Simulation summary

compound & symmetry & case & theory & remark & result \\
\hline
monoclinic As2Se3 & P21/c & interstitial Au & r2SCAN+rVV10 with HSE06 band edges & a lower state may be missing; spin-orbit coupling matters here, and is left out; less sure for a partly filled d or f shell; a charge may not be stable & E(2+/+) - E$_{VBM}$ 0.14 eV; E$_{CBM}$ - E(2+/+) 1.86 eV \\
monoclinic zirconium(IV) oxide & #14 & oxygen self-interstitial (O$_\text{i}$), net magnetization 1 μB (q = +1), 0 μB (q = 0) & DD-r2SCAN & one charge is never the lowest (negative U) & E(+/0) - E$_{VBM}$ 1.30 eV; E$_{CBM}$ - E(+/0) 4.71 eV \\
monoclinic hafnium(IV) oxide & #14 & nitrogen–nitrogen complex (N$_\text{O}$–N$_\text{O}$), O sites with 3 Hf ligands, mean bond length 2.08 Å, and 3 Hf ligands, mean bond length 2.08 Å, net spin moment 0 μB when the charge is 0 and 1 μB when it is -1, metastable geometry at charge -1 & r2SCAN meta-GGA & it has rearranged away from the named sites; one charge is never the lowest (negative U); this method missed its lab check & E(0/-) - E$_{VBM}$ 4.15 eV; E$_{CBM}$ - E(0/-) 0.44 eV \\
ZnMgSe$_{2}$ & #115 & substitutional silver impurity at the magnesium site (Ag$_\text{Mg}$), ordered phase of the alloy & HSE06 hybrid DFT & less sure for a partly filled d or f shell; a lower state may be missing; the host's gap may be too narrow & E(+/0) - E$_{VBM}$ 0.20 eV; E$_{CBM}$ - E(+/0) 2.75 eV; E(0/-) - E$_{VBM}$ 0.75 eV; E$_{CBM}$ - E(0/-) 2.19 eV \\
Cl on S's site beside Cl on S's site in the same plane in free-standing monolayer 2H-MoS2 & - & - & rev-vdW-DF2 & such values missed their lab check & E(0/-) - E$_{VBM}$ 2.01 eV; E$_{CBM}$ - E(0/-) -0.28 eV; (0/-1) charge transition level relative to the vacuum level -4.15 eV \\
vacancy of Sn beside an adatom of H in free-standing monolayer 1T-SnS2 & - & - & r2SCAN+rVV10 & such values missed their lab check & E(+/0) - E$_{VBM}$ 1.35 eV; E$_{CBM}$ - E(+/0) 0.60 eV; (+1/0) charge transition level relative to the vacuum level -5.76 eV; E(0/-) - E$_{VBM}$ 1.40 eV; E$_{CBM}$ - E(0/-) 0.56 eV; (0/-1) charge transition level relative to the vacuum level -5.72 eV \\
alpha-molybdenum(IV) telluride & - & substitutional cadmium impurity at the molybdenum site (Cd$_\text{Mo}$) & r2SCAN+rVV10 with HSE06 band edges & not converged with the cell's size; a charge may not be stable & E(2+/+) - E$_{VBM}$ 0.11 eV; E$_{CBM}$ - E(2+/+) 1.07 eV \\
diamond cubic elemental silicon & - & gold–sodium complex (Au$_\text{Si}$–Na$_\text{i}$), overall spin moment 0 μB when the defect charge is 0, 1 μB when it is -1, metastable arrangement when it is 0 & HSE06 hybrid DFT & the spin is unsure & E(0/-) - E$_{VBM}$ 0.73 eV; E$_{CBM}$ - E(0/-) 0.41 eV \\
MgO & Fm-3m & Ga on Mg's site, net spin 1 μB at charge 0 and 0 μB at charge -1 & HSE06 hybrid DFT & one charge is never the lowest (negative U) & E(0/-) - E$_{VBM}$ 5.45 eV; E$_{CBM}$ - E(0/-) 1.09 eV \\
corundum (aluminum(III) oxide) & - & carbon–germanium complex (C$_\text{Al}$–Ge$_\text{Al}$), ground-state structure at each charge state q & HSE06 hybrid DFT & not checked against measurements & E(2+/+) - E$_{VBM}$ 4.40 eV; pressure coefficient of the (+2/+1) transition level relative to the valence band maximum -18 meV/GPa; rate of change with pressure of E$_{C}$ − E$_{T}$ for the (+2/+1) level 70 meV/GPa \\
4H-carborundum & - & beryllium–scandium complex (Be$_\text{Si}$–Sc$_\text{Si}$), ground-state structure at each charge state q & HSE06 hybrid DFT & its two charges lie on unlike sites or axes; not checked against measurements & E(-/2-) - E$_{VBM}$ 1.27 eV; pressure coefficient of the (-1/-2) transition level relative to the valence band maximum 27 meV/GPa; rate of change with pressure of E$_{C}$ − E$_{T}$ for the (-1/-2) level -24 meV/GPa \\
trigonal tellurium & - & silver interstitial (Ag$_\text{i}$) & HSE06 + a hydrogenic model with r2SCAN's band mass & an unsure finite-size correction; a lower state may be missing; spin-orbit coupling matters here, and is left out; less sure for a partly filled d or f shell; this method missed its lab check & E(+/0) - E$_{VBM}$ 0.61 eV; E$_{CBM}$ - E(+/0) 0.00 eV \\
alpha-quartz silicon(IV) oxide & - & aluminum–nitrogen complex (Al$_\text{Si}$–N$_\text{O}$), ground-state structure at each charge state q & HSE06 hybrid DFT & its two charges lie on unlike sites or axes; not checked against measurements & E(+/0) - E$_{VBM}$ 1.37 eV \\
MgAl2O4 spinel & Fd-3m & Sr on Al's site & DD-RSH-CAM & a lower state may be missing; the host's gap may be too wide; this method missed its lab check & E(+/0) - E$_{VBM}$ 2.17 eV; E$_{CBM}$ - E(+/0) 7.07 eV; E(0/-) - E$_{VBM}$ 2.55 eV; E$_{CBM}$ - E(0/-) 6.69 eV \\
zinc-blende ZnS & F-43m & Sn on Zn's site, in its lowest form at each charge & HSE06 hybrid DFT & not checked against measurements & E(+/0) - E$_{VBM}$ 1.80 eV; pressure coefficient of the (+1/0) transition level relative to the valence band maximum 21 meV/GPa; rate of change with pressure of E$_{C}$ − E$_{T}$ for the (+1/0) level 42 meV/GPa \\
AlSb & F-43m & Au on Al's site & r2SCAN+rVV10 with HSE06 band edges & spin-orbit coupling matters here, and is left out; less sure for a partly filled d or f shell & E(0/-) - E$_{VBM}$ 0.60 eV; E$_{CBM}$ - E(0/-) 1.16 eV; E(-/2-) - E$_{VBM}$ 1.00 eV; E$_{CBM}$ - E(-/2-) 0.76 eV \\
Pt adatom on freestanding monolayer 1T-ZrSe$_{2}$ & - & - & rev-vdW-DF2 & depends on the cell's size; such values missed their lab check & E(2+/0) - E$_{VBM}$ -0.48 eV; E$_{CBM}$ - E(2+/0) 0.94 eV; (+2/0) charge transition level relative to the vacuum level -6.24 eV \\
stibnite diantimony trisulfide & - & substitutional indium impurity at the antimony site (In$_\text{Sb}$), Wyckoff position 4c, coordinated by 5 S at an average distance of 2.70 Å & HSE06 hybrid DFT & - & E(0/2-) - E$_{VBM}$ 1.48 eV; E$_{CBM}$ - E(0/2-) 0.35 eV \\
hafnium zirconate (HfZrO$_{4}$) & #65 & gold interstitial (Au$_\text{i}$) & r2SCAN with HSE06 band edges & a lower state may be missing; spin-orbit coupling matters here, and is left out; less sure for a partly filled d or f shell; the carriers may be the host's own; the host's gap may be too narrow & E(3+/+) - E$_{VBM}$ 1.77 eV; E$_{CBM}$ - E(3+/+) 3.53 eV; E(+/-) - E$_{VBM}$ 3.61 eV; E$_{CBM}$ - E(+/-) 1.69 eV \\
ZnMgO$_{2}$ & #26 & substitutional tin impurity at the magnesium site (Sn$_\text{Mg}$), ordered phase of the alloy & HSE06 hybrid DFT & a charge may not be stable; the host's gap may be too narrow & E(2+/+) - E$_{VBM}$ 2.88 eV; E$_{CBM}$ - E(2+/+) 0.98 eV; E(+/0) - E$_{VBM}$ 3.01 eV; E$_{CBM}$ - E(+/0) 0.86 eV \\
orthorhombic tritantalum pentanitride & - & iron interstitial (Fe$_\text{i}$) & HSE06 hybrid DFT & a lower state may be missing; less sure for a partly filled d or f shell; this method missed its lab check & E(3+/2+) - E$_{VBM}$ 0.48 eV; E$_{CBM}$ - E(3+/2+) 1.79 eV; E(2+/+) - E$_{VBM}$ 1.82 eV; E$_{CBM}$ - E(2+/+) 0.45 eV \\
an extra Co atom in amorphous MgAl2O4 & - & mean over cells' lowest sites & r2SCAN+rVV10 on r2SCAN geometries & not checked against measurements; a learned potential made the glass; inside a band & E(3+/2+) - E$_{VBM}$ -0.12 eV \\
arsenic atom replacing gallium in a free-standing GaS monolayer & - & - & rev-vdW-DF2 & such values missed their lab check & E(2+/+) - E$_{VBM}$ -0.20 eV; E$_{CBM}$ - E(2+/+) 2.62 eV; (+2/+1) charge transition level relative to the vacuum level -6.64 eV; E(+/0) - E$_{VBM}$ 0.39 eV; E$_{CBM}$ - E(+/0) 2.04 eV; (+1/0) charge transition level relative to the vacuum level -6.06 eV \\
rutile tin(IV) oxide & #136 & substitutional cadmium impurity at the tin site (Cd$_\text{Sn}$), net magnetization 1 μB (q = -1), 0 μB (q = -2) & HISS & this method missed its lab check & E(-/2-) - E$_{VBM}$ 1.86 eV; E$_{CBM}$ - E(-/2-) 2.19 eV \\
ordered AlSb0.125As0.875 & F-43m & substitutional Bi impurity at the Al site, site 16e of an ordered alloy, 4 As neighbours, ⟨d⟩ = 2.48 Å & DD-RSH-CAM & spin-orbit coupling matters here, and is left out; a charge may not be stable & E(2+/+) - E$_{VBM}$ 0.29 eV; E$_{CBM}$ - E(2+/+) 1.49 eV \\
β-trisilicon tetranitride & #176 & vacancy–hydrogen complex (Vac$_\text{Si}$–H$_\text{i}$), net magnetization 1 μB (q = 0), 0 μB (q = -1) & HSE06 hybrid DFT & - & E(0/-) - E$_{VBM}$ 1.10 eV; E$_{CBM}$ - E(0/-) 4.67 eV \\
wurtzite aluminium nitride & - & calcium–vacancy complex (Ca$_\text{Al}$–Vac$_\text{N}$), net magnetization 1 μB (q = +1), 0 μB (q = 0) & DD-r2SCAN & - & E(+/0) - E$_{VBM}$ 2.33 eV; E$_{CBM}$ - E(+/0) 4.32 eV \\
wurtzite beryllium monoxide & - & tantalum interstitial (Ta$_\text{i}$) & r2SCAN with HSE06 band edges & a lower state may be missing; not converged with the cell's size; spin-orbit coupling matters here, and is left out; less sure for a partly filled d or f shell; the host's gap may be too narrow & E(-/2-) - E$_{VBM}$ 7.96 eV; E$_{CBM}$ - E(-/2-) 1.61 eV \\
S on Te's site in free-standing monolayer GaTe & - & - & dielectric-dependent range-separated hybrid r2SCAN & the defect holds the carrier little better than the perfect sheet does; such values missed their lab check & E(+/0) - E$_{VBM}$ 0.06 eV; E$_{CBM}$ - E(+/0) 2.78 eV; (+1/0) charge transition level relative to the vacuum level -6.03 eV \\
B-diniobium pentoxide & - & fluorine interstitial (F$_\text{i}$) & DD-RSH-CAM & a lower state may be missing; the guest may have taken a host atom's site; this method missed its lab check & E(+/-) - E$_{VBM}$ 2.78 eV; E$_{CBM}$ - E(+/-) 2.04 eV \\
Ga7AlAs8 & F-43m & P on Al's site, an ordered alloy & r2SCAN with HSE06 band edges & spin-orbit coupling matters here, and is left out & E(2+/+) - E$_{VBM}$ 0.61 eV; E$_{CBM}$ - E(2+/+) 0.87 eV; E(+/0) - E$_{VBM}$ 1.00 eV; E$_{CBM}$ - E(+/0) 0.48 eV \\
wurtzite GaN & P63mc & Fe on Ga's site next to a vacancy of N, net spin 4 μB at charge 0 and 3 μB at charge -1 & DD-r2SCAN & - & E(0/-) - E$_{VBM}$ 2.84 eV; E$_{CBM}$ - E(0/-) 0.85 eV \\